* rock-salt cadmium sulfide, (3 1 1) surface: DFT (r2SCAN) surface energy 0.51 J/m2
* PSbSr3 (P2_1/c, No. 14), start: r²SCAN: GW (G₀W₀@r2SCAN) theoretical band gap 1.45 eV
* HfMnRe (Amm2, No. 38): DFT (r2SCAN) volume 16.3 Å³/atom
* LaSiTe3 (R-3, No. 148): r2SCAN+rVV10 formation energy -0.92 eV/atom
* Se2Y3 (R-3m, No. 166): DFT (r2SCAN) net magnetic moment 0.16 μB/atom
* Mo4N3 (Imm2, No. 44): DFT (r2SCAN) formation energy -0.25 eV/atom
* PbY4Ti3O14 (R-3m), (10-11) surface: DFT (r2SCAN) (remark: may be polar) surface energy 1.29 J/m2
* orthorhombic BiSbSe3 (Pnma, No. 62): r2SCAN+rVV10 theoretical least direct gap 1.14 eV
* Pt5ZnGa2 (Cmmm): DFT (r2SCAN) shear modulus 78 GPa, Young's modulus 209 GPa
* double perovskite Ca2FeO6Re: DFT (r2SCAN) density 6.09 g/cm³, energy above competing phases -27 meV/atom, cohesive energy 5.77 eV/atom, states at Fermi level 0.34 per eV per atom
* AuHf2 (I4/mmm, No. 139): DFT (r2SCAN) formation energy -0.47 eV/atom
* Ca3GeO (Pnma, No. 62), La-on-Ca substitution: a hydrogen-like model (on r2SCAN's band mass) (remark: a hydrogen-like estimate) defect's deepest level by HSE06, from the nearer band edge 0.00 eV, La's donor level below the conduction-band bottom, by HSE06 0.00 eV
* GePdTe4 (P2/m, No. 10): r2SCAN+rVV10 formation energy -0.17 eV/atom
* SnTi2Zr (Cmcm, No. 63), no spin: DFT (r2SCAN) theoretical band gap 0.00 eV
* 2H-SiC (P63mc), interstitial Al: r2SCAN, against HSE06's band edges defect's deepest level, from the nearer band edge 1.03 eV
* åkermanite-type Ba2Ge2MnO7: r2SCAN+U volume 16.7 Å³/atom
* BHf3N2 (Immm, No. 71): DFT-PBEsol volume 12.1 Å³/atom
* monoclinic strontium orthosilicate: r2SCAN0 formation energy -3.33 eV/atom; vs experiment: formation enthalpy -2329 kJ/mol (monoclinic)
* Te2TlY (R-3m, No. 166), (0001) surface, another cut: r2SCAN+rVV10 (remark: may be polar) surface energy 0.72 J/m2
* strontium thioaluminate (SrAl2S4) (Fddd, No. 70), temperature: 1200: PET-MAD difference between the largest and the smallest expansion along the cell's axes, from 300 K to 1200 K, in dynamics under a universal potential 15.6 10⁻⁶/K
* In3O2Y9 (P-3m1, No. 164): DFT (r2SCAN) (remark: the magnetic order is undecided) largest atomic moment 0.16 μB, magnetisation 0.11 T, size of the spin polarisation at Fermi level 15 %, lead of parallel spins over the best other order 3 meV per magnetic atom
* Cd2CuGaS4 (I-4, No. 82): hybrid DFT (HSE06) theoretical band gap 1.83 eV
* Nb3O24P6W (R3, No. 146): DFT (r2SCAN) volume 14.4 Å³/atom
* AsGaNi2 (P2_1/c, No. 14): DFT (r2SCAN) density 8.11 g/cm³, energy above competing phases 26 meV/atom, cohesive energy 4.09 eV/atom, states at Fermi level 0.31 per eV per atom
* GeSmTi (P4/nmm, No. 129): DFT (r2SCAN) (remark: 4f levels left out) theoretical band gap 0.00 eV
* HgO7S2 (P2_1/c, No. 14), (0 0 1) surface: DFT (r2SCAN) ionization energy 8.52 eV
* Ca7Zr8Sn(BO3)16 (R-3): PBE0 density 3.74 g/cm³, energy above competing phases 23 meV/atom
* dititanium nitride (Ti2N) (P-31m, No. 162), (11-22) surface: DFT (r2SCAN) work function 3.27 eV
* dimanganese arsenide (Mn2As) (P4/nmm, No. 129): DFT (r2SCAN) (remark: the magnetic order is undecided) net magnetic moment 0.00 μB/atom
* TaRe (Cmmm): DFT (r2SCAN) density 18.88 g/cm³, energy above competing phases 253 meV/atom, cohesive energy 8.00 eV/atom, states at Fermi level 0.46 per eV per atom
* Ga4Ti5 (P6_3/mcm, No. 193), (10-10) surface: DFT (r2SCAN) surface energy 1.78 J/m2
* SeTi2 (Pnma, No. 62): DFT (r2SCAN) formation energy -0.92 eV/atom